| Compound | System | Method | Remark | Result |
|---|---|---|---|---|
| α-cristobalite SiO2(101) with 4.9 Si-CH3 per nm² | etch step (*O)3Si(CH3) + HF(g) + NH3(g) → (*O)3SiF + CH4(g) + NH3(g) (HF replacing CH3, with NH3 as the proton's relay), 1.63 nm² cell | HSE06-D3(BJ)//r2SCAN+rVV10 with a CCSD(T) cluster correction | r2SCAN+rVV10 missed its lab check on barriers | intrinsic activation barrier (referenced to the adsorbed reactants) 1.75 eV; TS energy relative to isolated reactants 0.94 eV; transition-state energy relative to the adsorbed products 2.94 eV |
| H-passivated Ge(100)-(2×1), each dimer atom bonded to one H | reaction Ge-H* + Si2Cl6 → Ge-Cl* + SiH(SiCl3)Cl2 (ligand's swap with surface hydrogen; SiCl3 = trichlorosilyl), lateral cell area of 1.28 nm² | RPBE//r2SCAN+rVV10 | not checked against measurements | transition-state energy relative to the adsorbed state 1.31 eV; ETS relative to separated reactants 1.93 eV; barrier for the back reaction of the adsorbed products 1.09 eV; max(Ej − Ei) over all states i and later states j of the reaction path, including the desorbed state 1.93 eV |
| Si(100)-(2×1), with one H on each dimer atom | reaction Si-H* + SiH2(NMe2)2 → Si-SiH2(NMe2)* + HNMe2 (ligand exchange on a hydrogen-ended surface), 1.18 nm² cell | rev-vdW-DF2//r2SCAN+rVV10 | not checked against measurements; a higher saddle may lie on the way | transition-state energy above the adsorbed reactants 0.92 eV; TS energy relative to isolated reactants 0.40 eV; reverse activation energy from an intermediate 0.36 eV |